DFT results

Calculations on neutral Sr_Ca (site 2 of 3) in tetragonal ordered Sr₀.₅Ca₁.₅HgSn [#115] (32-atom simulation cell) with DFT (PBE) yield an average outward displacement of the defect's nearest neighbors of 0.036 Å and a max. displacement of host atoms of 0.055 Å. Calculations on neutral Ag_Cd in hexagonal CdAg₃ [#194] (24-atom simulation cell) with r2SCAN meta-GGA yield an average outward displacement of the defect's nearest neighbors of -0.015 Å and a max. displacement of host atoms of 0.016 Å. Calculations on neutral v_C (site 1 of 2) in trigonal Al₂Ta₃Ti₃C₄ [#164] (48-atom simulation cell) with DFT (PBEsol) yield an average outward displacement of the defect's nearest neighbors of 0.050 Å and a max. displacement of host atoms of 0.055 Å. Calculations on neutral In_Ga in rhombohedral ordered Mg₀.₅Cd₀.₅In₀.₅Ga₁.₅O₄ [#160] (28-atom simulation cell) with DFT (PBEsol) yield an average outward displacement of the defect's nearest neighbors of 0.121 Å and a max. displacement of host atoms of 0.147 Å. With DFT (PBEsol), we obtain for neutral v_Se in trigonal Se [#152] (biaxially strained by -1% in the (0001) plane, cell of 27 atoms) an average outward displacement of the defect's nearest neighbors of -0.212 Å and a max. displacement of host atoms of 0.252 Å. Calculations on neutral v_Mo (site 2 of 2) in trigonal Mo₂W₂TaN₅ [#156] (40-atom simulation cell) with DFT (PBE) yield an average outward displacement of the defect's nearest neighbors of 0.041 Å and a max. displacement of host atoms of 0.155 Å. Calculations on neutral v_Si (site 2 of 3) in orthorhombic ordered W₀.₇₅Mo₀.₂₅Si₂ [#71] (36-atom simulation cell) with DFT (PBE) yield an average outward displacement of the defect's nearest neighbors of -0.034 Å and a max. displacement of host atoms of 0.153 Å. Calculations on neutral v_N (site 2 of 8) in trigonal ordered In₀.₃₇₅Al₀.₆₂₅N [#156] (48-atom simulation cell) with DFT (PBEsol) yield an average outward displacement of the defect's nearest neighbors of -0.116 Å and a max. displacement of host atoms of 0.173 Å. Calculations on a neutral Si vacancy in TiSiN2O [Cc] (30-atom cell) with DFT (PBEsol) yield an average outward displacement of the defect's nearest neighbors of 0.307 Å and a max. displacement of host atoms of 1.033 Å. Calculations on neutral v_Nb in rock-salt NbC (32-atom simulation cell) with DFT (PBE) yield an average outward displacement of the defect's nearest neighbors of 0.015 Å and a max. displacement of host atoms of 0.061 Å. Calculations on neutral v_Ti in hexagonal MoTiSe₂Te₂ [#187] (24-atom simulation cell) with rev-vdW-DF2 yield an average outward displacement of the defect's nearest neighbors of 0.023 Å and a max. displacement of host atoms of 0.039 Å. Calculations on a neutral Cs-on-Ba antisite in CsBaSb4 [Pm] (36-atom cell) with DFT (PBE) yield an average outward displacement of the defect's nearest neighbors of 0.117 Å and a max. displacement of host atoms of 0.288 Å. With r2SCAN meta-GGA, we obtain for a neutral Zr vacancy (site 3 of 3) in Zr6CN5 [P-3m1] (36-atom cell) an average outward displacement of the defect's nearest neighbors of 0.097 Å and a max. displacement of host atoms of 0.105 Å. With PBE+D3(BJ), we obtain for neutral v_Te in trigonal Te [#152] (27-atom simulation cell) an average outward displacement of the defect's nearest neighbors of -0.221 Å and a max. displacement of host atoms of 0.231 Å. Calculations on neutral Co_Ta in tetragonal Ta₂CoO₆ [#136] (36-atom simulation cell) with r2SCAN meta-GGA yield an average outward displacement of the defect's nearest neighbors of 0.068 Å and a max. displacement of host atoms of 0.156 Å. With DFT (PBEsol), we obtain for neutral v_Pb (next to 6 Te) in rhombohedral MgPb₃Se₂Te₂ [#166] (32-atom simulation cell) an average outward displacement of the defect's nearest neighbors of -0.107 Å and a max. displacement of host atoms of 0.286 Å.